Computed values

When H on O's site in a stack of amorphous Al2O3 between Ru(0001) electrodes (8.1 Å from the electrode's outer plane at interface 1, in the amorphous Al2O3, at a site bonded to 3 Al, 10.5×10¹³ per cm²) is calculated with r2SCAN meta-GGA (remark: one site in one model; includes another atom's leaving its site), the number of electrons the electrode gains from the defect, from Bader analysis is 0.68, the Q_Bader(H) is -0.79 e and the distance from the H atom to its nearest bonded neighbour, Al is 1.720 Å.
When Ti in place of Hf in a stack of (010) monoclinic HfO₂ between (110) Mo electrodes (2.6 Å from the electrode's outer plane at interface 1, at a site bonded to 1 Mo + 5 O, 9.4×10¹³ per cm²) is calculated with DFT (PBEsol) (remark: one site in one model), the number of electrons the electrode gains from the defect, from Bader analysis is -0.16 and the Q_Bader(Ti) is 1.90 e.